Computed values

With r2SCAN, we obtain for zinc indium selenide in Aem2, no. 39 an effective mass of electrons of 0.14 m0.

Calculations on NaNbO3 in R3m (+2.25% shear strain between [1-100] and [11-20]) with PBEsol yield an effective mass of electrons of 0.54 m0.

Calculations on Li2 Mo1 O6 Ti1 in R-3, no. 148 with PBE+U yield an effective mass of electrons of 0.56 m0.

With PW91, we obtain for Bi1 In3 O6 in R3, no. 146 (+2.4% biaxial strain in the (11-20) plane) an effective mass of electrons of 1.05 m0.

Calculations on K2ClBr in R-3m (+1% biaxial strain in the (0001) plane, other dimensions held) with AM05 yield an effective mass of electrons of 0.42 m0.

Calculations on Al3 Ga1 In2 N6 in Cm, no. 8 with PBE+D4 yield an effective mass of electrons of 0.19 m0.

Calculations on body-centered tetragonal zinc(II) oxide with GLLB-SC yield an effective mass of electrons of 0.25 m0. In the lab, ZnO (phase not stated) shows an electron mass of 0.27 m_e (4 K).

With GLLB-SC, we obtain for a 2D slab of S1 Se1 Sn1 (+1.2% uniaxial strain along a shortest lattice vector) an effective mass of electrons of 0.36 m0.